Computed values

Formula	System	Functional	Remark	Result
Ti(N(CH3)2)2Cl2 adsorbed on Al-terminated Al3Ti(110) precovered with 17.1 H per nm²	supercell area of 1.4 nm²	rev-vdW-DF2	this method missed its lab check on clean surfaces; the layer rearranges into a higher form than its reference, and a lower one may exist; the search may have missed a lower arrangement of the layer	surface binding energy of the adsorbate, E_b (negative if bound) -1.33 eV; shift in adsorption energy vs. the clean surface (positive if weaker) 0.84 eV
AlH3(N(CH3)3) adsorbed on Al/Ni-terminated NiAl(110) precovered with 0.6 iPr-amd per nm²	1.64 nm² cell, iPr-amd: N,N'-diisopropylacetamidinate	r2SCAN+rVV10//rev-vdW-DF2	the same calculation in rev-vdW-DF2 missed its lab check on clean surfaces	surface binding energy of the adsorbate, E_b (negative if bound) -2.26 eV
bare m-HfO₂(001) with adsorbed NO	not dissociated, surface concentration 0.95E14 cm-2	HSE06-D3//r2SCAN+rVV10	not checked against measurements; the surface is metastable, as it has a lower form; a bond of the surface opens	adsorption energy, negative when adsorption is favourable -1.09 eV
CO adsorbate on an AlN(101̄0) slab whose top Al each carry one F and whose top N each carry one H	not dissociated, surface concentration 1.08E14 cm-2	ωB97M-V//r2SCAN+rVV10	not checked against measurements	adsorption energy, negative when adsorption is favourable -0.27 eV
NH₂ on alpha-cristobalite SiO₂(101) bearing 4.9 surface Cl per nm²	not dissociated, surface concentration 0.61E14 cm-2	RPBE-D3//r2SCAN+rVV10	not checked against measurements; at best metastable, as a reacted form is lower in r2SCAN+rVV10	adsorption energy, negative when adsorption is favourable -0.24 eV
SiH₃N(CH₃)₂ adsorbed on Si-terminated IrSi(011) (axes b < a < c) precovered with 7.6 Cl per nm²	supercell area of 1.57 nm²	optB88-vdW//rev-vdW-DF2	the same calculation in rev-vdW-DF2 missed its lab check on clean surfaces; it may split as it lands	surface binding energy of the adsorbate, E_b (negative if bound) -0.61 eV
chd adsorbed on Ru(0001) precovered with 11.8 H per nm²	1.02 nm² cell, chd: 1,3-cyclohexadiene	optB88-vdW//rev-vdW-DF2	the same calculation in rev-vdW-DF2 missed its lab check on clean surfaces	surface binding energy of the adsorbate, E_b (negative if bound) -1.62 eV; shift in adsorption energy vs. the clean surface (positive if weaker) 0.67 eV
adsorbed CH₃NCH₂ on the Si-terminated (110) surface of Mo₃Si at a preadsorbed Si coverage of 14.8 atoms nm⁻²	supercell area of 1.35 nm²	optB88-vdW//rev-vdW-DF2	the same calculation in rev-vdW-DF2 missed its lab check on clean surfaces; the surface itself rearranges; the layer has a lower arrangement that the search missed	surface binding energy of the adsorbate, E_b (negative if bound) -2.21 eV; shift in adsorption energy vs. the clean surface (positive if weaker) -0.55 eV
NMe3 adsorbed on Si(111), with one H on each top Si atom	coverage 0.87 per nm², intact	ωB97M-V//r2SCAN+rVV10	not checked against measurements	adsorption energy, negative when adsorption is favourable -0.38 eV
IrF₆(ads) on Si-precovered Ir(211) with an Si areal density of 3.7 × 10^14 cm⁻²	supercell area of 1.09 nm²	optB88-vdW//rev-vdW-DF2	the same calculation in rev-vdW-DF2 missed its lab check on clean surfaces; it may split as it lands	surface binding energy of the adsorbate, E_b (negative if bound) -4.22 eV
Ti(CH3)2Cp2 adsorbed on Si/Ti-terminated Ti5Si3(0001)	-	optB88-vdW//rev-vdW-DF2	the same calculation in rev-vdW-DF2 missed its lab check; the program warned about an electronic state	surface binding energy of the adsorbate, E_b (negative if bound) -1.82 eV; formation energy (reference species: Ti(s), CH₄(g), H₂(g)) 9.46 eV
SiH₂Br₂ adsorbed on the (110) facet of Mo₅Si₃ with Si as the terminating layer	-	rev-vdW-DF2	this method missed its lab check	surface binding energy of the adsorbate, E_b (negative if bound) -1.48 eV; formation energy w.r.t. HBr(g) + SiH₄(g) + H₂(g) -3.00 eV
Ni(111) with adsorbed SiCl₄	-	optB88-vdW//rev-vdW-DF2	the same calculation in rev-vdW-DF2 missed its lab check	surface binding energy of the adsorbate, E_b (negative if bound) -0.57 eV; formation energy w.r.t. HCl(g) + SiH₄(g) + H₂(g) -3.83 eV
WCl₅ adsorbed on the clean La₂O₃(0001) surface of the hexagonal phase	not dissociated, surface concentration 0.83E14 cm-2	r2SCAN+rVV10	not checked against measurements	adsorption energy, negative when adsorption is favourable -3.77 eV
RhF₆(ads) on O-precovered Rh(111) with an O areal density of 9.9 × 10^14 cm⁻²	supercell area of 1.01 nm²	rev-vdW-DF2	this method missed its lab check on clean surfaces; the layer rearranges into a higher form than its reference, and a lower one may exist; the search may have missed a lower arrangement of the layer	surface binding energy of the adsorbate, E_b (negative if bound) -2.42 eV; shift in adsorption energy vs. the clean surface (positive if weaker) 1.66 eV
atomic Cl adsorbed on Co/Si-terminated CoSi(100) precovered with 0.6 iPr-dad per nm²	1.56 nm² cell, iPr-dad: 1,4-diisopropyl-1,4-diazabutadiene	optB88-vdW//rev-vdW-DF2	the same calculation in rev-vdW-DF2 missed its lab check on clean surfaces	surface binding energy of the adsorbate, E_b (negative if bound) -3.61 eV
trisilylamine adsorbed on a free monolayer of WSe2	coverage 0.66 per nm², intact	HSE06-D3//r2SCAN+rVV10	not checked against measurements	adsorption energy, negative when adsorption is favourable -0.86 eV
pyridine adsorbed on fluorinated bixbyite Y2O3(111), with 9.3 F per nm²	not dissociated, surface concentration 0.52E14 cm-2	r2SCAN+rVV10	not checked against measurements; one of several forms of this termination	adsorption energy, negative when adsorption is favourable -1.13 eV
SiH3(NiPr2) adsorbed on a free monolayer of h-BN	coverage 0.74 per nm², intact	ωB97M-V//r2SCAN+rVV10	not checked against measurements	adsorption energy, negative when adsorption is favourable -0.62 eV
MoO₂Cl₂ adsorbed on GaN(101̄0) carrying a single NH₂ on every top-layer Ga and a single H on every top-layer N	not dissociated, surface concentration 1.01E14 cm-2	rev-vdW-DF2//r2SCAN+rVV10	not checked against measurements	adsorption energy, negative when adsorption is favourable -1.44 eV
SiClF3 adsorbed on Si-terminated HfSi(210) (axes b < c < a)	-	rev-vdW-DF2	this method missed its lab check	surface binding energy of the adsorbate, E_b (negative if bound) -0.44 eV; formation energy w.r.t. HF(g) + SiH₄(g) + HCl(g) + H₂(g) -5.08 eV
H₂ on aluminum-terminated D0₂₃-structured ZrAl₃(110)	-	r2SCAN+rVV10//rev-vdW-DF2	the same calculation in rev-vdW-DF2 missed its lab check	surface binding energy of the adsorbate, E_b (negative if bound) -0.05 eV
adsorbed CH₃ on Me-amd-precovered (2.5 nm⁻²) Al/Sc-terminated Al₃Sc(111)	2.03 nm² cell, Me-amd: N,N'-dimethylacetamidinate	RPBE//rev-vdW-DF2	the same calculation in rev-vdW-DF2 missed its lab check on clean surfaces	surface binding energy of the adsorbate, E_b (negative if bound) -1.32 eV
MoH2(EtCp)2 adsorbed on Mo(110) precovered with 1.7 (EtCp) per nm²	1.75 nm² cell	r2SCAN+rVV10//rev-vdW-DF2	the same calculation in rev-vdW-DF2 missed its lab check on clean surfaces; an adsorbate's ring lies on the surface, and has nearly left its metal	surface binding energy of the adsorbate, E_b (negative if bound) -4.41 eV